Calculated properties

compound, space group, system, method, remark, result, expt.
Mg2LaPd2, I4/mmm, -, PBEsol, -, resistivity–mean free path product in the basal plane 14.46 10⁻¹⁶ Ω m²; ρλ figure of merit for c-axis transport 13.17 10⁻¹⁶ Ω m²; VRH Poisson's ratio 0.383; polycrystalline P-wave velocity 4.001 km s⁻¹; transverse wave speed cT in a polycrystalline solid 1.740 km s⁻¹; θD from elastic constants 212.2 K, -
KCdBiCl6, "P312, #149", -, PBEsol, doubtful, directional harmonic mean hole mass ⟨1/mh*⟩⁻¹ 5.833 m_e, -
K2HgPbO4, "P2/m, #10", -, r2SCAN, -, enthalpy of formation -1.1 eV per atom, -
In2Ga3NAs4, "R3m, #160", -, HSE06, -, computed band gap 0.0 eV, -
Ta3FeRh2, "P4/mmm, #123", -, r2SCAN, -, density of electronic states g(E) within roughly 0.2 eV on either side of the Fermi level 0.918 states/eV per atom, -
CO2, "Pnma, #62", at 1 GPa, rVV10, -, frequency of the lowest Γ-point optical mode (negative values denote imaginary frequencies) 52.64 cm-1, -
TaNi2Ga, P4/mmm, -, AM05, -, density of electronic states g(E) within roughly 0.2 eV on either side of the Fermi level 0.688 states/eV per atom; mean magnitude of the group velocity on the Fermi surface 4.723 10⁵ m/s, -
LiScSeTe, "P3m1, #156", -, PBEsol, -, polarization-averaged long-wavelength refractive index 2.901, -
BiNbO4, "P2/c, #13", on the lattice of InNbO4, HSE12s+SOC, -, computed band gap 2.9 eV, unstrained BiNbO4 (phase not stated): band gap = 3.5 eV
ordered ZnS0.5Se0.25Te0.25, "P4mm, #99", -, PBEsol, -, average volume per atom 19 A^3/atom, -
rock-salt MgSe, "Fm-3m, #225", -, DD-RSH-CAM, -, computed smallest valence-to-conduction band gap at the same k-point 3.797 eV, "MgSe (zincblende, F-43m): band gap = 4.0 eV"
RbKBaSnI6, R3, -, r2SCAN, -, mean clamped-ion dielectric constant 3.590; polarization-averaged long-wavelength refractive index 1.895; double refraction (ne − no) 0.002, -
SrPd3Au2, "Cmmm, #65", -, r2SCAN, -, average volume per atom 20 A^3/atom, -
SrNiZn2, "R3m, #160", -, r2SCAN, -, frequency of the lowest Γ-point optical mode (negative values denote imaginary frequencies) 64.99 cm-1, -
CdBe5S5Se, "P3m1, #156", -, HSE06, doubtful, average electron effective mass 0.85 m_e, -
Ir3Pd3Ge2Si, "P-6, #174", -, PET-OMAD-S (machine-learned potential), without LO-TO splitting, ω_max(Γ) 368 cm-1, -